First-principles data

We ran DD-PBE0 on the N_O defect in a-Ga-Zn-O (Ga/Zn = 1/1) (remark: a learned potential made the glass; not checked against measurements, and a related check on crystals missed) and found that its standard deviation over sites of the reaction energy of filling the O vacancy (from ½N2, charge 0 when empty and -1 when filled, Fermi level at the conduction band minimum) is 0.58 eV and its standard deviation over sites of the reaction energy of filling the O vacancy (from ½N2, charge +2 when empty and -1 when filled, Fermi level at the conduction band minimum) is 0.83 eV.

When substitutional Cl at the O site in a-InGaZnO with In:Ga:Zn = 5:1:3 is calculated with r²SCAN (remark: a learned potential made the glass; not checked against measurements; the sites that gave a value needn't be typical), the standard deviation over sites of the reaction energy of filling the O vacancy (from ½Cl2, charge 0 when empty and +1 when filled, Fermi level at the conduction band minimum) is 0.66 eV and the standard deviation over sites of the reaction energy of filling the O vacancy (from ½Cl2, charge +2 when empty and +1 when filled, Fermi level at the conduction band minimum) is 0.91 eV.